First-principles data

Sn3P4 in P-43m, No. 215 (at 2 GPa) was studied in r2SCAN, where its calculated smallest direct gap equals 1.104 eV.
Pb4Cd2Se5Te in P-3m1, No. 164 was studied in PET-OMat-S (machine-learned potential), where its energy of formation equals -0.5 eV/atom.
Within PBEsol, UAu2Ge2 in I4/mmm, No. 139 (remark: not the ground state) is found to have an energy of formation of -0.1 eV/atom.
Within SCAN, V2Pt3 in Immm, No. 71 (at 4.5 GPa) is found to have a density of states within about 0.2 eV of the Fermi level of 0.759 states/eV per atom.
Pb2WTiO6 in C2/m was studied in TM, where its density of states within about 0.2 eV of the Fermi level equals 0.393 states/eV per atom.
RhSbTe in Pmn21 was studied in PBEsol, where its energy of formation equals -0.5 eV/atom.
Within LDA, Ru2CuAl6 in C2/c, No. 15 is found to have a density of states within about 0.4 eV of the Fermi level of 0.474 states/eV per atom.
K2VI5Br in I4mm, No. 107 was studied in SevenNet-0 (machine-learned potential) (remark: doubtful: it relaxed to a cell whose proportions differ from the given one's by over 8%; without LO-TO splitting), where its top optical phonon equals 225 cm-1.